{"formula": "a single Sn adatom on bare InAs(110)", "xc": "transition-state theory on rev-vdW-DF2 with r²SCAN+rVV10's prefactor", "remark": "the same calculation in r2SCAN+rVV10 missed its lab check on barriers; the adatom is metastable, as it's lower once it enters or rearranges the surface", "Γ_hop per path in the second easiest direction at 25 °C [s⁻¹]": 0.0023, "Γ_hop per path in the second easiest direction at 100 °C [s⁻¹]": 2.2, "Γ_hop per path in the second easiest direction at 250 °C [s⁻¹]": 5500, "Γ_hop per path in the second easiest direction at 400 °C [s⁻¹]": 420000}
{"formula": "bare, unpassivated (-111) surface of the monoclinic polymorph of HfO2", "case": "C atom (in C2H5; bonded to 3 H and C) of the adsorbed product of the step GaEt3 → GaEt2* + Et*, surface coverage 0.76 nm⁻²", "xc": "HSE06 ΔSCF on r²SCAN+rVV10 geometries", "remark": "its lab check passed, but had no case like this; the product may have lower forms", "C 1s core ionization energy (relative to the vacuum level of the surface with no adsorbate, calibrated using one experimental peak) [eV]": 289.33}
{"formula": "hexagonal GaN", "case": "cadmium–cadmium complex (Cd_Ga–Cd_Ga), charge-state-specific ground-state geometry", "xc": "DD-r²SCAN", "remark": "the spin is unsure; not checked against measurements", "relaxation volume of the defect with charge +1, electron chemical potential at the VBM [Å³]": 17.5, "ΔV_rel (q = +1, E_F = E_C) [Å³]": 23.5, "linear strain dependence of the formation energy under in-plane biaxial tension on (001), defect charge +1, Fermi level pinned at the valence band edge [meV/%]": -370, "rate of change of the formation energy with uniaxial-stress tensile strain along [100], q = +1, Fermi energy at the valence band edge, lowest value over orientations [meV/%]": -163, "max ∂E_form/∂ε for [100] uniaxial stress, tension positive, maximum taken over orientations, charge state q = +1, ε_F = VBM [meV/%]": -72}
{"formula": "hydroxylated α-Al2O3(0001), with 15.3 bridging OH per nm²", "case": "band of the Al-O stretch of OH bonded to two Al and Hf (one mode per cell) at the reacting site after the step O-H* + HfI4 → O-HfI3* + HI, 1.4 nm² cell", "xc": "rev-vdW-DF2", "remark": "the product may have lower forms", "mean bond length ⟨r⟩ of the stretching bonds [angstrom]": 1.869}